r²SCAN+rVV10 gives the etch step (*O)3Si(OCH3) + H2O(g) → (*O)2Si(OCH3)(OH) + *OH (H2O breaking the Si-O back bond) on α-cristobalite SiO2(101) with 4.9 single silanols per nm² (1.63 nm² cell) a zero-point correction to the activation barrier (from the adsorbed state) of -0.09 eV, a zero-point correction to the transition-state energy (relative to the separated reactants) of 0.03 eV, a zero-point correction to the adsorption energy before reaction of 0.12 eV and a zero-point correction to the reaction energy (from the separated reactants to the product) of 0.11 eV.

r²SCAN+rVV10 predicts that the reaction SiH3Cl(g) → SiH2Cl* + H* (dissociative adsorption) at the two atoms of one dimer (bare Ge and bare Ge) on otherwise H-covered Si(001)-2×1 (2.36 nm² cell) has a zero-point correction to the activation barrier (from the adsorbed state) of -0.04 eV, a zero-point correction to the transition-state energy (relative to the separated reactants) of -0.02 eV, a zero-point correction to the adsorption energy before reaction of 0.02 eV and a zero-point correction to the reaction energy (from the separated reactants to the product) of 0.02 eV.

r²SCAN+rVV10 predicts that the reaction OMe* → H2C=O* + H* (ligand's decomposition on a metal; following MeOH → OMe* + H) on bare Mo(110) surface (1.12 nm² slab cell) has a zero-point correction to the activation barrier of -0.19 eV and a zero-point correction to the reaction energy of -0.15 eV.

r²SCAN+rVV10 predicts that the reaction C2H2(g) → C2H2* (addition to dangling bonds; one C atom bonds to each site) at the two atoms of the upper terrace's last dimer (bare Si and bare Si) on Si(001)-(2×1) with SB steps having rebonded edges and H passivation away from the reaction site (4.73 nm² slab cell) has a zero-point correction to the activation barrier (from the adsorbed state) of -0.04 eV, a zero-point correction to the transition-state energy (relative to the separated reactants) of 0.01 eV and a zero-point correction to the reaction energy (from the separated reactants to the product) of 0.14 eV.

r²SCAN+rVV10 predicts that the reaction Ge2H6(g) → GeH3* + GeH3* (dissociative adsorption) at the two atoms of one dimer (bare Si and bare Si) on H-covered silicon (001) surface with 2×1 periodicity, apart from the reaction site, containing one C atom in the nearest like top-layer site not bonded to the reaction site (2.36 nm² slab cell) has a zero-point correction to the activation barrier (from the adsorbed state) of -0.08 eV, a zero-point correction to the transition-state energy (relative to the separated reactants) of -0.06 eV and a zero-point correction to the adsorption energy before reaction of 0.02 eV.

r²SCAN+rVV10 predicts that the reaction Si2H6(g) → Si2H5* + H* (dissociative adsorption) at the two atoms of one dimer (bare Si and bare Si) on clean Si(001)-(2×1) with one As atom in the nearest equivalent top-layer site not bonded to the reaction site (2.36 nm² slab cell) has a zero-point correction to the activation barrier (from the adsorbed state) of -0.02 eV, a zero-point correction to the transition-state energy (relative to the separated reactants) of 0.00 eV, a zero-point correction to the adsorption energy before reaction of 0.02 eV and a zero-point correction to the reaction energy (from the separated reactants to the product) of 0.04 eV.

r²SCAN+rVV10 gives the reaction Ge2H6(g) → Ge2H5* + H* (dissociative adsorption) at two bonded surface atoms (bare Ge and bare Ge) on otherwise H-covered Ge(110) (1.36 nm² cell) a zero-point correction to the activation barrier (from the adsorbed state) of -0.03 eV, a zero-point correction to the transition-state energy (relative to the separated reactants) of -0.03 eV, a zero-point correction to the adsorption energy before reaction of 0.00 eV and a zero-point correction to the reaction energy (from the separated reactants to the product) of 0.04 eV.

r²SCAN+rVV10 gives the ligand transfer F* + SiCl2(CH3)2 → Cl* + SiFCl(CH3)2, which hands Cl to a top Ti atom (originally bonded to 4 O and 2 F) on fluorinated anatase TiO2(101) at 10.3 F/nm² (lateral cell area of 1.16 nm²) a zero-point correction to the activation barrier (from the adsorbed state) of 0.00 eV, a zero-point correction to the transition-state energy (relative to the separated reactants) of 0.02 eV, a zero-point correction to the adsorption energy before reaction of 0.02 eV and a zero-point correction to the reaction energy (from the separated reactants to the separated products) of 0.00 eV.

r²SCAN+rVV10 gives the etch step (*N)2(*NH)Si(OH) + H2O(g) → (*N)2Si(OH)2···*NH2 (H2O adding across the Si-N back bond (to *NH), with a neighbouring group of the surface as the proton's relay) on (0001) surface of β-Si3N4 terminated by OH (6.0 nm⁻²) and NH (6.0 nm⁻²) (periodic slab with a lateral area of 1.50 nm²) (remark: the surface is metastable, as it has a lower form) a zero-point correction to the activation barrier (from the adsorbed state) of -0.05 eV, a zero-point correction to the transition-state energy (relative to the separated reactants) of 0.05 eV, a zero-point correction to the adsorption energy before reaction of 0.1 eV and a zero-point correction to the reaction energy (from the separated reactants to the product) of 0.16 eV.

r²SCAN+rVV10 predicts that the reaction HfCp(NMe2)3 → Hf(C5H5)(NMe2)2* + NMe2* (dissociative adsorption) on bare TiN(100) surface (1.16 nm² slab cell) (remark: crowded by its periodic images; its electronic state is in doubt) has a zero-point correction to the activation barrier (from the adsorbed state) of -0.06 eV and a zero-point correction to the transition-state energy (relative to the separated reactants) of -0.01 eV.

r²SCAN+rVV10 predicts that the etch step *Ga + *OH + HF(g) → *Ga-F + H2O(g) (HF turning OH into H2O, with its F going to Ga) on amorphous InGaZnO4 surface bearing 6.9 OH per square nanometre (lateral cell area of 1.16 nm²) (remark: one patch of a glass that a learned potential made; the surface is metastable, as it has a lower form) has a zero-point correction to the activation barrier (from the adsorbed state) of 0.05 eV, a zero-point correction to the transition-state energy (relative to the separated reactants) of 0.10 eV, a zero-point correction to the adsorption energy before reaction of 0.05 eV and a zero-point correction to the reaction energy (from the separated reactants to the separated products) of 0.00 eV.

r²SCAN+rVV10 gives the reaction O-Hf(NMe2)3* + H2O → O-Hf(NMe2)2(OH)* + HNMe2 (co-reactant's ligand exchange; following O-H* + Hf(NMe2)4 → O-Hf(NMe2)3* + HNMe2; the grafted Hf is bonded to two O of the surface) on hydroxylated monoclinic-phase ZrO2 (-111), bridging OH site density 4.5 per nm² (1.33 nm² slab cell) a zero-point correction to the activation barrier (from the adsorbed state) of -0.10 eV, a zero-point correction to the transition-state energy (relative to the separated reactants) of 0.02 eV, a zero-point correction to the adsorption energy before reaction of 0.12 eV and a zero-point correction to the reaction energy (from the separated reactants to the separated products) of 0.10 eV.

r²SCAN+rVV10 predicts that the reaction H* + H* → H2(g) (recombinative desorption) at two bonded surface atoms (Ga-H and As-H) on otherwise clean GaAs(110) (1.35 nm² cell) has a zero-point correction to the activation barrier of -0.08 eV and a zero-point correction to the reaction energy (to the separated products) of -0.12 eV.

r²SCAN+rVV10 predicts that the reaction N2H4(g) → N2H3* + H* (dissociative adsorption; N2H3 goes to the Ga atom and H to the N atom) at two bonded surface atoms (bare Ga and bare N) on clean GaN (10-10) (1.32 nm² slab cell) has a zero-point correction to the activation barrier (from the adsorbed state) of -0.12 eV, a zero-point correction to the transition-state energy (relative to the separated reactants) of -0.03 eV, a zero-point correction to the adsorption energy before reaction of 0.09 eV and a zero-point correction to the reaction energy (from the separated reactants to the product) of 0.09 eV.

r²SCAN+rVV10 gives the etch step *RuCl2 + *Cl → RuCl3(g) (the Ru is an adatom, and takes Cl from the terrace) on Ru(0001) with 4.0 Cl/nm² on the terrace (lateral cell area of 1.01 nm²) (remark: a structure isn't fully relaxed; other bonds change too) a zero-point correction to the activation barrier of -0.03 eV.

r²SCAN+rVV10 gives the reaction O-H* + SiH2(NHtBu)2 → O-SiH2(NHtBu)* + tBuNH2 (first ligand exchange) on hydroxylated α-Al2O3 substrate, (0001) face, bridging OH site density 15.3 nm⁻² (1.37 nm² slab cell) a zero-point correction to the activation barrier (from the adsorbed state) of -0.09 eV, a zero-point correction to the transition-state energy (relative to the separated reactants) of -0.07 eV, a zero-point correction to the adsorption energy before reaction of 0.02 eV and a zero-point correction to the reaction energy (from the separated reactants to the separated products) of 0.03 eV.